First-principles data

DFT-PBEsol predicts that the band of the symmetric Si-O stretch of OH bonded to Si (mixed with the motion of the slab's own bonds; one mode per cell) at the reacting site after the step O-H* + SiMe3Cl → O-SiMe3* + HCl on amorphous SiO2 with 4.1 OH per nm² (1.5 nm² cell) (remark: one small patch, and a learned potential made the glass; the product may have lower forms) has a bond length averaged over the stretching bonds of 1.635 Å. r²SCAN+rVV10 gives the band of the antisymmetric Si-Cl stretch of Cl bonded to Si (2 modes per cell) at the reacting site after the step SiCl2(g) + Cl* → SiCl3* (at a surface Ge atom next to Si) on Si(001)-(2×1):Cl surface (simulation cell of 2.4 nm²) (remark: the product may have lower forms) a bond length averaged over the stretching bonds of 2.032 Å and a bond-parallel Cartesian force constant k∥ between the two bonded atoms of 15.6 eV/Å².